DFT results

## Ti₄Mn₂In₅ (#10)
DFT (r2SCAN) results
stiffness matrix element C44: 60.2 GPa
stiffness matrix element C55: 46.7 GPa
stiffness matrix element C66: 63.9 GPa
stiffness matrix element C15: -18.1 GPa
stiffness matrix element C25: 6.3 GPa
stiffness matrix element C35: -0.5 GPa

## Ba₂MgGa (#63)
DFT (r2SCAN) results
per-atom electron population of the occupied Ba(5p) states: 6.0
centroid of the occupied Ba 5p PDOS (EF = 0): -14.34 eV
per-atom electron population of the occupied Ga(4s) states: 1.7
centroid of the occupied Ga 4s PDOS (EF = 0): -5.72 eV
per-atom electron population of the occupied Ga(4p) states: 3.5
centroid of the occupied Ga 4p PDOS (EF = 0): -1.17 eV

## K₂Sc₂Sb₂S (#139)
r2SCAN+rVV10 results
real permittivity ε′ at 633 nm: 8.8
ε″(633 nm): 6.3

## Ti₅SnSi₂ (#140), 119Sn Mössbauer spectrum
DFT (r2SCAN) results
Sn IS vs. CaSnO₃ or SnO₂: 1.65 mm/s
ΔEQ(Sn): -0.35 mm/s
Vzz(Sn): 4.26 ×10²¹ V/m²
Sn-site field-gradient asymmetry parameter: 0.00

## Pd3Te4 (R-3m)
r2SCAN+rVV10 results
R(450 nm): 67 %
R(550 nm): 72 %
R(633 nm): 75 %
R(650 nm): 76 %

## C₂H₄N₈O₂Rb₂ (#14)
r2SCAN+rVV10 shifted to the HSE06 gap results
n (λ = 589 nm, E at 18° to a): 1.57
refractive index at 589 nm for light polarized along b: 1.75
RI at 589 nm (21° from the c axis): 1.75

## La2IrCuGe4 (Amm2)
DFT (r2SCAN) results
average Bader volume per La atom: 22.1 Å³
average Bader volume per Ir atom: 22.7 Å³
average Bader volume per Cu atom: 15.2 Å³
average Bader volume per Ge atom: 20.5 Å³

## Sr2CaUS6 (P21/c)
r2SCAN+rVV10 results
volume per atom: 25.5 Å^3/atom

## Ni₂AuAl (#123)
DFT (r2SCAN) results
average Bader volume per Ni atom: 14.1 Å³
average Bader volume per Au atom: 17.5 Å³
average Bader volume per Al atom: 5.5 Å³

## CaRu2GeC (Cmcm)
DFT (r2SCAN) results
shear modulus G: 55.7 GPa
Young's modulus E: 149 GPa
ν: 0.34
mass density: 6.90 g/cc
incompressibility K: 152 GPa
A^U: 0.64

## WMnRu₂ (#225)
DFT (r2SCAN) results
Fermi-level DOS projected onto W 5d orbitals (per eV per W atom): 0.18
Fermi-level DOS projected onto Mn 3d orbitals (per eV per Mn atom): 0.15
Fermi-level DOS projected onto Ru 4d orbitals (per eV per Ru atom): 0.22

## LiBaNpN₃ (#63)
DFT (r2SCAN) results
per-atom electron population of the occupied N(2p) states: 4.0
VBM-referenced center of mass of the occupied N 2p partial DOS: -1.98 eV